Calculated properties

RPBE ΔSCF on r2SCAN+rVV10 geometries gives an F atom (bonded to Ti of the surface; one of 2 alike) of reacted XeF2 (split into Xe (on Ti) and 2 × F (on Ti)) on bare TiN(100) (coverage 0.86 per nm²) (remark: its lab check passed, but had no case like this; other products may be lower) a core-level F 1s binding energy (from the Fermi level, calibrated to one measured line) of 683.92 eV.

r2SCAN ΔSCF on r2SCAN+rVV10 geometries predicts that an F atom (bonded to Ga of the surface; accepting an H bond from O) of reacted HF (split into F (on Ga) and H (on O)) on amorphous InGaZnO4 with 6.9 OH groups/nm² (coverage 0.86 per nm²) (remark: its lab check passed, but had no case like this; one small patch, and a learned potential made the glass; the surface is metastable, as it has a lower form; other products may be lower) has a core-level F 1s binding energy (from the vacuum level of the adsorbate-free surface, calibrated to one measured line) of 689.21 eV.

r2SCAN ΔSCF on r2SCAN+rVV10 geometries gives an F atom (in FN; bonded to N) of reacted NF3 (split into FN (on Ir) and 2 × F (on Ir)) on bare (111)-oriented iridium surface (coverage 0.98 per nm²) (remark: its lab check passed, but had no case like this; other products may be lower) a core-level F 1s binding energy (from the Fermi level, calibrated to one measured line) of 683.99 eV.

r2SCAN ΔSCF on r2SCAN+rVV10 geometries predicts that an F atom (bonded to W, and to Al of the surface; F-W 2.22 Å, F-surface Al 1.75 Å) of intact adsorbed WF6 on bare α-Al2O3(0001) (coverage 0.73 per nm²) (remark: its lab check passed, but had no case like this; partly dissociated, with a bond stretched by over 18%; at best metastable, as a reacted form is lower; a bond of the surface opens) has a core-level F 1s binding energy (from the vacuum level of the adsorbate-free surface, calibrated to one measured line) of 691.28 eV.